The (10-10) surface of hcp Pd [P63/mmc] (11.8 Å film) was studied in DFT (LDA), where its density of states within about 0.2 eV of the Fermi level equals 2.076 states/eV per atom.
Within DFT-r2SCAN, As substituting for Si (AsSi) (next to 4 Si) in tetragonal Si₃Sn [No. 115] (+1.6% (001) epitaxial strain, dopant fraction 1/24) (remark: doubtful) is found to have a net spin moment of the cell of 0.002 μB and a largest spin moment on one atom of 0.000 μB.
tetragonal AgZrGe [No. 139] was studied in MACE-MPA-0 (machine-learned potential), where its energy of formation equals -0.47 eV/atom.
monoclinic Ga₃AlN₂P₂ [No. 6] was studied in DFT-PBEsol (remark: doubtful), where its elastic Debye temperature equals 511.6 K.